Simulation summary

HfNi2Si2 (space group No. 139), +2% equibiaxial strain in (001); r2SCAN; near-Fermi-level density of states (DOS, window half-width ≈ 0.2 eV): 0.456 states/eV per atom; strain-induced change in total energy: 7.236 meV per atom; half-trace of the in-plane stress tensor (compression negative): 4.312 GPa
Ta2Ag (space group No. 164); BLYP; near-Fermi-level density of states (DOS, window half-width ≈ 0.2 eV): 0.731 states/eV per atom; average band velocity magnitude at EF: 4.955 10⁵ m/s